DFT results

[r²SCAN+rVV10 on rescaled rev-vdW-DF2 geometries] F incorporated interstitially just under the mixed Al–Ir termination of IrAl(110), adsorbate density 5.9 F nm⁻² (3/cell), lowest-energy position of the weakest-bound atom for depths from 2.15 to 4.3 Å, remaining adsorbates on the surface (remark: the same calculation in rev-vdW-DF2 missed its lab check on pure metals; a whole plane shifted sideways, so it may depend on the slab's size; metastable, as a structure with a displaced host atom lies over 1 eV lower): energy relative to the adsorbed state F* = 5.55 eV